Simulation summary

DFT-r2SCAN gives a (110)-oriented chalcopyrite CuTlSe2 surface (6.2 Å film) an E_vac − E_CBM of 4.7 eV.
DFT-PBEsol gives the (110) surface of zinc-blende SiGe in F-43m (9.8 Å film, hydrogen-capped) an E_vac − E_CBM of 3.5 eV.
DFT-PBEsol predicts that a (010)-oriented monoclinic ordered Hf0.5Ti0.5O2 surface in #7 (15.0 Å film) has an E_vac − E_CBM of 4.6 eV.
DFT-PBE gives a two-dimensional crystal of ordered Hf0.5Zr0.5S2 an E_vac − E_CBM of 5.3 eV.
HSE06@PBE predicts that a two-dimensional crystal of hexagonal BiTeCl in #186 (3 layers) (remark: doubtful: the step to a band edge, which was taken from another method's bands, may not hold here) has an E_vac − E_CBM of 6.2 eV.
rev-vdW-DF2 predicts that a two-dimensional crystal of orthorhombic TlI in #63 (1 layer) has an E_vac − E_CBM of 2.7 eV. Experimentally, TlI (Cmcm) has an electron affinity of 3 eV.
DFT-PBE predicts that the (100) surface of ScTaO4 in Cmmm (10.1 Å film) has an E_vac − E_CBM of 6.1 eV.
DFT (LDA) gives a (100)-oriented rutile HfO2 surface in #136 (9.6 Å film) an E_vac − E_CBM of 3.8 eV. Experiment gives HfO2 (phase not stated) an electron affinity of 2.5 eV.
r2SCAN+D4 gives a two-dimensional crystal of rhombohedral Sb2SSeTe in #160 (2 layers) (remark: doubtful) an E_vac − E_CBM of 5.6 eV.
DFT-HSE06 predicts that the (010) surface of CdP4 in P21/c (10.2 Å film) (remark: doubtful: the cells may differ in a second way, such as a distortion that only some of them made, so their differences needn't come from the stated change) has an E_vac − E_CBM of 3.9 eV.
revPBE predicts that a two-dimensional crystal of monoclinic ordered GeS0.5Se0.5 in #11 (2 layers) has an E_vac − E_CBM of 3.4 eV.
HSE06@PBE predicts that a two-dimensional crystal of rhombohedral MoSeTe in #160 (3 layers) (remark: doubtful) has an E_vac − E_CBM of 5.0 eV.